Computed values

CaLa$_2$Zn (Immm, orthorhombic), neutral calcium-on-lanthanum antisite defect (Ca$_\text{La}$), 36 atoms/cell by r²SCAN → density of states within about 0.4 eV of the Fermi energy 1.002 states/eV per atom
Zr4TiCrN6 (P3m1), B substituting for N (site 3 of 6), 1 in 24 by GGA-PBEsol → density of states within about 0.4 eV of the Fermi energy 0.322 states/eV per atom, near-E$_F$ spin polarization -10.57 %, net magnetic moment of the simulation cell (spin only) 7.683 μ_B, maximum site-projected spin moment 1.855 μ_B